crystal	case	method	remark	Bader charge of C (ground state) [e]	Bader charge of C (with the core hole, counting its charge) [e]	adsorbate's gain of Bader electrons with the core hole (which overstates the charge transfer)
α-cristobalite SiO2(101) with 4.9 single silanols per nm²	C atom (in C8H8O2Ru; bonded to 2 H and 2 C; one of 2 alike) of the adsorbed product of the step Ru(chd)(CO)3 → Ru(chd)(CO)2* + CO (chd = 1,3-cyclohexadiene), coverage 0.61 per nm²	r2SCAN on r2SCAN+rVV10 geometries	the product may have lower forms	0.04	-1.06	0.06